First-principles data

near-interface O vacancy complexed with 2 H atoms at Si₄O₅N₂/Si(001), 4.7 Å into the amorphous Si4O5N2 from interface 1; TASK (remark: one site in one model; one charge is only metastable; the passivant doesn't stay bonded at the defect; the defect moves or rebonds away from this site; its rebonding leaves an atom further out short of a bond; its depth differs with its charge; the same calculation in HSE06 missed its lab check); Fermi energy relative to the Si VBM at which charge states +4 and 0 are equally stable -1.77 eV